crystal, symmetry, functional, real part of the relative permittivity at 633 nm, Im(ε) at 633 nm
Ni2Cu2Zn, C2/m, r2SCAN meta-GGA, -7.5, 18
AlMgCu2S4, "I-42m, tetragonal", r2SCAN meta-GGA, 3.3, 1.4
RhCrV2, "P4/mmm, tetragonal", r2SCAN meta-GGA, 3.5, 31
Pd4SrSi4, "I4/m, tetragonal", r2SCAN meta-GGA, 16, 16
Y5Si3C, P63/mcm, r2SCAN meta-GGA, 6.9, 13
Sr2ScPd7P3, I-4m2, r2SCAN meta-GGA, -2.0, 18
Sn4Zn2Li3, "P63/mmc, hexagonal", r2SCAN meta-GGA, 15, 15
Zn5Ag4Mg, "P4/mmm, tetragonal", r2SCAN meta-GGA, -18, 18
GaAuNbTi, "Pmmm, orthorhombic", r2SCAN meta-GGA, -0.98, 16
AuCuPdMg3Y3, "P-6, hexagonal", r2SCAN meta-GGA, -9.7, 17
SnNbTiC, "P-3m1, trigonal", r2SCAN meta-GGA, 1.0, 14
Bi6Rh7Ca4, "Im-3m, cubic", r2SCAN meta-GGA, -5.4, 19
Ni2Th3B2C3, "I4/mmm, tetragonal", r2SCAN meta-GGA, 8.0, 15
InPd2Mg3La3, "P-62m, hexagonal", r2SCAN meta-GGA, -6.6, 21
Zn6Pt5Rh, "P2/m, monoclinic", r2SCAN meta-GGA, -5.9, 16
Ta7B4C4, Immm, r2SCAN meta-GGA, 12, 31
EuTe, Pm-3m, r²SCAN+rVV10, 9.4, 3.1
CoMnGe, "P4/nmm, tetragonal", r2SCAN meta-GGA, 0.85, 26
Rh5Sn, C2/m, r2SCAN meta-GGA, -20, 28
T2-Nb5SiB2, -, r2SCAN meta-GGA, 4.6, 22
Al3Au2Mg, "Pmc21, orthorhombic", r2SCAN meta-GGA, -8.6, 22
Sn3Pt2PdY3, "P-62m, hexagonal", r2SCAN meta-GGA, 3.3, 25
NbMn3Rh4, P4/mmm, r2SCAN meta-GGA, 0.31, 27
In5La4Ba, "P4/mmm, tetragonal", r2SCAN meta-GGA, -4.4, 22